At the rev-vdW-DF2 level, the reaction TiBr4* + Al* → TiBr3* + AlBr* on Al-terminated γ-TiAl(110) precovered with 17.5 Al per nm² (lateral cell area: 1.37 nm²) shows a Ti-Br distance in the transition state (breaking bond) of 3.21 Å, a Br-Al distance in the transition state (forming bond) of 2.45 Å, a magnitude of the transition state's imaginary frequency (rigid slab) of 61 cm-1, a net Bader charge on the adsorbate in the transition state of -1.24 e and a zero-point correction to the forward barrier of -0.01 eV.